Ir5Ge7 (I4mm)
functional: HISS
density of states within about 0.4 eV of the Fermi level: 0.299 states/eV per atom

Sc₄SeS₃ (Pm3̄m, No. 221), neutral vacancy on the S sublattice, 32-site supercell
functional: DFT-r2SCAN
density of states within about 0.4 eV of the Fermi level: 0.562 states/eV per atom

KPO2F2 (Pnma)
functional: DFT-HSE06
computed widest gap near the Fermi level: 7.195 eV
computed gap between filled and empty levels: 7.195 eV

Sn2SSeTe2 (C2/m), neutral Se-on-Sn antisite (next to 2 S, 2 Se and 2 Te), 36-atom cell
functional: DFT (LDA)
density of states within about 0.4 eV of the Fermi level: 0.309 states/eV per atom

AlMn₂ (I4/mmm, No. 139), (101) surface, 10.5 Å slab
functional: DFT-r2SCAN
remark: doubtful
density of states within about 0.2 eV of the Fermi level: 1.084 states/eV per atom

ScY₂N₃ (Cmc2₁, No. 36), neutral vacancy on the Y sublattice, 36-atom supercell, referenced to the pure elements
functional: MACE-MPA-0 (machine-learned potential)
remark: doubtful
formation energy: 7.19 eV

AgRb₂Cl₇ (C2/m, No. 12)
functional: PET-MAD-S 1.6 (machine-learned potential)
remark: without LO-TO splitting
highest zone-center phonon frequency: 365 cm-1

Pd₅Te (C2/m, No. 12), (010) surface, 4.0 Å slab
functional: DFT-HSE06
remark: doubtful
density of states within about 0.2 eV of the Fermi level: 0.490 states/eV per atom

AsSeCl (C2/m, No. 12), ultrathin sheet, 1 ML
functional: r2SCAN+D3(BJ)
ionization energy: 6.26 eV

Ga₄Ni₂CoCa (R3̄m, No. 166), (112̄0) surface, 10.0 Å slab
functional: DFT-r2SCAN
work function: 4.26 eV

PdPtFe₃Mn (Pmm2, No. 25), (110) surface, 6.4 Å slab
functional: DFT-HSE06
density of states within about 0.2 eV of the Fermi level: 0.330 states/eV per atom
spin polarisation near the Fermi level: -26.28 %
largest spin moment on one atom: 4.282 μB

Nb2WMo3 (Cmmm), (010) surface, 6.7 Å film
functional: DFT-PBEsol
computed band gap: 0.00 eV

AgPt₃Sc₄ (R3̄m, No. 166), Ta on the Sc site (8-fold site), on 1 of 16 sublattice sites
functional: DFT-PBEsol
density of states within about 0.4 eV of the Fermi level: 0.735 states/eV per atom

Fe₂RuCaBa₂O₉ (P3̄m1, No. 164)
functional: SevenNet-0 (machine-learned potential)
remark: doubtful: the cell and its end members may not have kept one structure
energy of mixing from Ba3RuFe2O9 and Ca3RuFe2O9 in the P-3m1 structure: 9.939 meV/atom

Cu₅Ag₄ (P3m1, No. 156)
functional: EAM (force field)
elastic constant C44: 30.89 GPa
Poisson's ratio (Hill average): 0.373

ZnAgPd₃ (C2/m, No. 12), neutral C interstitial, 30-atom supercell, referenced to the pure elements
functional: DFT (LDA)
remark: doubtful: it includes the strain energy of another functional's geometry
formation energy: 1.36 eV

InPd₂Sb (P6̄m2, No. 187)
functional: TPSS
density of states within about 0.4 eV of the Fermi level: 0.484 states/eV per atom

InNiRbCl₆ (P312, No. 149), (112̄0) surface, 6.3 Å slab
functional: r2SCAN+rVV10
ionization energy: 7.15 eV

Sn₆GaBa₂ (Fm3̄m, No. 225), (110) surface, 7.2 Å slab
functional: PET-OMAD-S (machine-learned potential)
surface energy: 0.39 J/m2

PtTa2Se6 (C2/m)
functional: r2SCAN+rVV10
lattice constant a: 12.64 Å
lattice constant b: 3.385 Å
lattice constant c: 10.48 Å
density: 8.540 g/cm³
mean distance to the nearest neighbour: 2.525 Å
β of the conventional cell: 116.6 °

SnAu₉ (C2/m, No. 12), (010) surface, 8.3 Å slab
functional: DFT-r2SCAN
density of states within about 0.2 eV of the Fermi level: 0.322 states/eV per atom

Zn₂Sc (P6₃/mmc, No. 194), (101̄0) surface, 13.5 Å slab
functional: optPBE-vdW
remark: doubtful: it includes the strain energy of another functional's geometry
surface energy: 1.26 J/m2

Tl2RuCl2Br4 (C2/m), (001) surface, 11.7 Å film
functional: PET-OMat-S (machine-learned potential)
surface energy: 0.04 J/m2

Ti3Ni5 (P4/mmm), (110) surface, 10.8 Å film
functional: r2SCAN+rVV10
computed band gap: 0.00 eV

Al₂GaPSb₂ (Cm, No. 8)
functional: DFT-r2SCAN
formation energy: -0.36 eV/atom

V₂TaC₂ (R3̄m, No. 166), Zr on the vanadium site, on 1 of 14 sublattice sites
functional: DFT-HSE06
density of states within about 0.4 eV of the Fermi level: 0.351 states/eV per atom

NiRu₂Sc₃ (P4/mmm, No. 123)
functional: HISS
density of states within about 0.4 eV of the Fermi level: 0.366 states/eV per atom

ZnAg₄Ca₅ (P4/mmm, No. 123), (101) surface, 7.2 Å slab
functional: BEEF-vdW
work function: 3.36 eV

Ga₁₀NiCoSc₂ (P4/mmm, No. 123), neutral vacancy on the Ga sublattice (next to 7 Ga, 2 Ni and 2 Sc), 28-atom supercell, referenced to the pure elements
functional: r2SCAN+SOC
formation energy: 0.92 eV

MgZnPbMnO6 (R3)
functional: PET-OMat-S+D3(BJ) (machine-learned potential)
bulk modulus: 155 GPa

Zr₂PS₂ (R3̄m, No. 166), N on the S site, on 1 of 14 sublattice sites
functional: HSE06+D3(BJ)
density of states within about 0.4 eV of the Fermi level: 0.142 states/eV per atom

MgLiFrTe₂ (I4̄m2, No. 119), (100) surface, 11.5 Å slab
functional: r2SCAN+D3(BJ)-ATM
surface energy: 0.54 J/m2